DFT results

Task: estimate the r2SCAN on HSE06 geometries result for the La–vacancy complex (La(Hf)–V(O)) in ordered Hf0.5Zr0.5O2 [Pc] (polar orthorhombic phase, Hf and Zr in alternate (001) planes, charge +2, spin 1/2, on the O site with 2 Hf and 1 Zr at a mean 2.11 Å, about C1 symmetry, nucleus: Zr with 7 O at 2.03 to 2.28 Å, 2.28 Å from the atom with the most spin) (remark: the defect's images may have set the spin's place).
Answer: quadrupole coupling eQVzz/h of ⁹¹Zr -33.1 MHz and net spin on the atom (in its Voronoi cell) -0.006 electrons

Q: What does DD-PBE0 on HSE06 geometries give for the F–F complex (F(O)–F(i)) in m-zirconium dioxide (charge +1, spin 1/2, on the O site with 3 Zr at a mean 2.09 Å, about C1 symmetry, nucleus: Zr with 6 O at 2.05 to 2.29 Å and 2 F at 2.25 to 2.30 Å, 2.29 Å from the atom with the most spin)?
A: The quadrupole coupling eQVzz/h of ⁹¹Zr is 33.4 MHz and the net spin on the atom (in its Voronoi cell) is -0.008 electrons.